DFT results

beta-gallium(III) nitride, +1.6% strain applied along the [110] axis / LDA / reciprocal of the direction-averaged inverse hole effective mass: 0.384 m0 / energy difference ΔE with respect to the unstrained lattice: 2.368 meV/atom / applied uniaxial stress (σ > 0 for tension): 4.364 GPa; vs lab value: unstrained GaN (wurtzite, P63mc): hole mass = 0.8 m_e
TeSe3O [P1], +3% uniaxial strain along [010] / mTASK / reciprocal of the direction-averaged inverse hole effective mass: 0.827 m0
SrTiV2O8 [P-3], same cell size and shape as SrGeV2O8 / r2SCAN (remark: doubtful) / reciprocal of the direction-averaged inverse hole effective mass: 5.342 m0
Zn4SeSTe2 [Ama2] / EV93 / reciprocal of the direction-averaged inverse hole effective mass: 0.316 m0
SnPb3STe3 [P3m1] / r2SCAN (remark: doubtful: this method may have relaxed the cell to another structure than the given one) / reciprocal of the direction-averaged inverse hole effective mass: 0.330 m0
InGa3P4 [P3m1], -3% biaxial strain in (10-10), no Poisson relaxation / GAM / reciprocal of the direction-averaged inverse hole effective mass: 0.391 m0
MgGeO3 [R32] / r2SCAN (remark: doubtful) / reciprocal of the direction-averaged inverse hole effective mass: 2.596 m0
GeClBr [C2/m] / GLLB-SC / reciprocal of the direction-averaged inverse hole effective mass: 1.926 m0
C10H12O8 [P-1], 6 GPa / r2SCAN+D3(BJ) / reciprocal of the direction-averaged inverse hole effective mass: 3.116 m0
HfO2 (hafnium dioxide) [Pnma] / revTPSS (remark: doubtful) / reciprocal of the direction-averaged inverse hole effective mass: 3.370 m0
CdPb3Zn2O6 [Cmm2] / rev-vdW-DF2 (remark: doubtful) / reciprocal of the direction-averaged inverse hole effective mass: 0.773 m0
Cd3Hg2Zn3S8 [P3m1], -1.5% uniaxial strain along [0001], other dimensions held / r2SCAN / reciprocal of the direction-averaged inverse hole effective mass: 0.389 m0 / energy difference ΔE with respect to the unstrained lattice: 2.203 meV/atom / applied uniaxial stress (σ > 0 for tension): -1.816 GPa
CH4N2Te [P21212], 0.5 GPa / LDA / reciprocal of the direction-averaged inverse hole effective mass: 0.668 m0
PbHg2MgTe4 [R3m] / PBEsol (remark: doubtful: the gap is so narrow that the bands may be inverted) / reciprocal of the direction-averaged inverse hole effective mass: 0.141 m0
BiSbSe2Te [P3m1] / r2SCAN+rVV10 / reciprocal of the direction-averaged inverse hole effective mass: 0.653 m0
LiBa4TaNb2O12 [I4/mmm] / r2SCAN (remark: doubtful) / reciprocal of the direction-averaged inverse hole effective mass: 1.658 m0
C18H12N4 [P-1] / r2SCAN+D3(BJ) (remark: doubtful) / reciprocal of the direction-averaged inverse hole effective mass: 0.781 m0
bcc Ar [Im-3m] / TASK (remark: doubtful) / reciprocal of the direction-averaged inverse hole effective mass: 4.713 m0
AsCl5 (arsenic pentachloride) [C2/m], 2 GPa / rev-vdW-DF2 (remark: doubtful) / reciprocal of the direction-averaged inverse hole effective mass: 1.371 m0
MgAu2SiS2Se2 [C2] / PBEsol / reciprocal of the direction-averaged inverse hole effective mass: 0.982 m0 / polycrystalline shear modulus in the Voigt-Reuss-Hill approximation: 13.78 GPa / E_Hill: 35.91 GPa / ν_VRH: 0.303 / longitudinal wave velocity of the polycrystalline aggregate: 2.799 km s⁻¹
CH8N4O4Te [P-1], +2% biaxial strain in the (100) plane, other dimensions held / r2SCAN+rVV10 / reciprocal of the direction-averaged inverse hole effective mass: 2.739 m0 / energy difference ΔE with respect to the unstrained lattice: 1.178 meV/atom / average in-plane stress (σxx + σyy)/2 (tensile > 0): 0.991 GPa
CaBr2 [R-3m] / LDA / reciprocal of the direction-averaged inverse hole effective mass: 0.896 m0
Zr3TiO8 [I-42m], (001)-plane biaxial strain: -0.8% / HLE17 / reciprocal of the direction-averaged inverse hole effective mass: 1.840 m0
W2MoSe4Te2 [P3m1] / SCAN / reciprocal of the direction-averaged inverse hole effective mass: 0.690 m0